Simulation summary

When Cr2PdC [#160] is calculated with r²SCAN, the average Bader volume per Cr atom is 9.5 Å^3, the average Bader volume per Pd atom is 18.8 Å^3 and the average Bader volume per C atom is 10.1 Å^3. When Rb2NaPuOF5 [#107] is calculated with r²SCAN, the spontaneous magnetization is 0.26 T. When Rb2KCoH6 [#225] is calculated with r²SCAN, the minimum Co–H interatomic distance is 1.56 Å, the minimum K–H interatomic distance is 2.62 Å and the minimum Rb–H interatomic distance is 3.00 Å. When Na2Mg(CO3)2 [R-3] is calculated with r²SCAN, the Mg quadrupolar coupling magnitude is 0.182 MHz, the maximum magnesium nuclear quadrupole resonance (NQR) frequency is 0.055 MHz, the electric field gradient (EFG) Vzz at carbon nuclei is 3.22 ×10²¹ V/m², the quadrupole asymmetry parameter for carbon is 0.00, the electric field gradient (EFG) Vzz at oxygen nuclei is 12.7 ×10²¹ V/m² and the quadrupole asymmetry parameter for oxygen is 0.99. We ran HSE on FePS [P2/m] and found that its largest absolute integrated magnetization in any Fe atomic sphere is 0.94 Bohr magnetons. When Y4CoSe3 [#13] is calculated with r²SCAN, the net spin moment is 0.00 μ_B/atom. We ran r²SCAN on Ti4GaAl [#12] and found that its real relative permittivity (n² − k²) at 633 nm is 2.6 and its imaginary part of the dielectric function at 633 nm is 23. We ran r2SCAN+rVV10 on Rb2NpSe3 [C2/m] and found that its electron density-of-states effective mass is 12 m_0, its effective DOS Nc (T = 300 K) is 1e+21 per cm³, its energy offset of the next same-spin conduction band is 0.03 eV, its hole effective mass is 5.2 m_0, its valence-band density-of-states effective mass is 6.2 m_0 and its effective valence band density of states (300 K) is 3.9e+20 per cm³.